Q: What does DFT (r2SCAN) give for monoclinic barium zirconium oxide (Ba₂Zr₃O₈) (C2/m)?
A: The shear modulus (Hill average) is 40.78 GPa, the Young's modulus (Hill average) is 108.7 GPa, the Poisson's ratio (Hill average) is 0.333, the longitudinal speed of sound in a polycrystal is 5.607 km/s, the transverse speed of sound in a polycrystal is 2.805 km/s and the elastic Debye temperature is 366.7 K.

Task: estimate the MACE-MPA-0+D3(BJ) (machine-learned potential) result for a 2D slab of monoclinic arsenic trioxide (P2₁) (1 layer).
Answer: cleavage energy 0.42 J/m²